First-principles data

At the MS2 level, the (11-20) surface of TiSiC2 (R3m) (9.5 Å film) (remark: doubtful: it includes the strain energy of another functional's geometry) shows a surface energy of 2.06 J/m2. According to PET-OMat-S (machine-learned potential), Ti4CN3 (P4/mmm) has a volume of 9.8 Å³/atom. At the PBEsol level, Hf2ZrTiWN5 (Imm2) shows a formation energy of -1.58 eV/atom. At the PBE0@PBE level, a (0 1 0)-oriented monoclinic GeSi2N4 surface (P2_1/m, no. 11) (7.4 Å thick) shows a calculated band gap of 3.01 eV. At the LDA level, a (0001)-oriented D019 Ni3Sn surface (6.3 Å thick) shows a surface energy of 1.81 J/m2. According to PBEsol, the (11-20) surface of GaAlB2N4 (P3m1) (4.3 Å film) has an electron affinity of 3.45 eV. According to r2SCAN+rVV10, monoclinic ordered Si3.5Ge0.5C3 (Cm, no. 8) has a density of states within about 0.4 eV of the Fermi level of 0.066 states/eV per atom. According to LDA+U, a substitutional silver impurity at the zinc site (Ag_Zn) in tetragonal ordered Mg0.5Zn0.5O (P-4m2, no. 115) (1 in every 8 substituted) has a net spin moment of the cell of 1 μB and a largest spin moment on one atom of 0.310 μB. As measured, NiSi (Pnma) has a work function of 4.84 eV (approximate value). At the RPBE level, a (0 0 1)-oriented MnP-type nickel monosilicide surface (Pnma, no. 62) (8.3 Å thick) shows a work function of 4.30 eV. At the PBE level, hexagonal NaAg2 (P6/mmm, no. 191) shows a density of states within about 0.4 eV of the Fermi level of 0.263 states/eV per atom. At the PBEsol level, tetragonal RuPdZnPb (P4mm, no. 99) shows a bulk modulus of 151 GPa. At the revTPSS level, rhombohedral SrYTiB2O7 (R3, no. 146) (remark: doubtful: it includes the strain energy of another functional's geometry) shows a formation energy of -2.75 eV/atom.